* Cs2HgPo (Fm-3m): HSE06 calculated direct band gap 2.47 eV, calculated E_g (with SOC) 1.67 eV, calculated minimum direct band gap with spin-orbit coupling 1.86 eV
* LaAu6Al3 (P1): r²SCAN E_form -0.54 eV atom⁻¹
* HfRuIr6 (P4/mmm): r²SCAN Hf-site V_zz -0.66 ×10²¹ V/m², electric field gradient asymmetry η at the hafnium nucleus 0.00, magnitude of the Hf quadrupole coupling constant 53.5 MHz, highest zero-field quadrupole resonance frequency of the Hf nuclei 11.5 MHz, Ru-site V_zz 2.06 ×10²¹ V/m², electric field gradient asymmetry η at the ruthenium nucleus 0.00
* Cs3WF6 (P4/mnc): r²SCAN+U cell volume per atom 22.4 Å3/atom
* C6H5BrN2 (P2_1/c): HSE06 calculated direct band gap 2.67 eV, calculated E_g (with SOC) 2.60 eV
* LuV2O6 (P-1): r²SCAN+U Lu-site V_zz 14.3 ×10²¹ V/m², electric field gradient asymmetry η at the lutetium nucleus 0.38, magnitude of the Lu quadrupole coupling constant 1208 MHz, highest zero-field quadrupole resonance frequency of the Lu nuclei 255 MHz
* GaSnPo (R-3m): r²SCAN+rVV10 E_form -0.12 eV atom⁻¹
* V2Rh5Ir (Amm2): r²SCAN N(E_F) including spin-orbit coupling 0.54 per eV per atom, cohesive energy including spin-orbit coupling 5.69 eV atom⁻¹
* RbHgTlTe (F-43m): HSE06 calculated direct band gap 1.74 eV, calculated E_g (with SOC) 1.15 eV, calculated minimum direct band gap with spin-orbit coupling 1.15 eV
* SrVP (P4/nmm): r²SCAN+rVV10 density of states at the Fermi level 0.20 per eV per atom
* RbLiNbF6 (P-31c): r²SCAN average Bader volume of Rb 27.1 Å3, average Bader volume of Li 2.9 Å3, average Bader volume of Nb 10.7 Å3, average Bader volume of F 16.6 Å3
* Zn2SeS (P3m1): r²SCAN in-plane (ab) electron effective mass 0.19 m_e, conduction-band effective mass along c 0.17 m_e
* TlMgTiBr6 (Cc): r²SCAN+U+rVV10 Ti–Br nearest-neighbor distance 2.59 angstrom, Mg–Br nearest-neighbor distance 2.65 angstrom, Tl–Br nearest-neighbor distance 3.23 angstrom
* CuSc6S4 (Cmcm): r²SCAN Drude plasma frequency 2.49 eV, root-mean-square Fermi velocity 2.96 ×10⁵ m/s, product of electrical resistivity ρ and carrier mean free path λ 25.6 ×10⁻¹⁶ Ω m², smallest principal plasma frequency 1.88 eV, maximum plasma energy ħω_p 2.99 eV, ρ_0λ along the best axis 18.9 ×10⁻¹⁶ Ω m²
* PtSbAs (P2_13): r²SCAN energy separation between the two highest valence bands 0.62 eV
* Zr3AsTe3 (P2_1/m): r²SCAN+rVV10 ρ × λ (worst axis) 103 ×10⁻¹⁶ Ω m²